Crystal & System & Method & q$_{Bader}$(Hf) averaged over 2 atoms 3.3 Å from the defect center [e] & QTAIM charge of a single Hf atom 3.4 Å away from the defect centre [e] & QTAIM charge of a single O atom 3.4 Å away from the defect centre [e] & q$_{Bader}$(Hf) averaged over 2 atoms 3.6 Å from the defect center [e] & QTAIM charge of a single O atom 3.6 Å away from the defect centre [e] & QTAIM charge of a single Hf atom 3.8 Å away from the defect centre [e] \\
\hline
monoclinic hafnium oxide & Rh substituting for Hf, in the q = -1 charge state & r2SCAN & 2.65 & 2.65 & -1.29 & 2.65 & -1.29 & 2.64 \\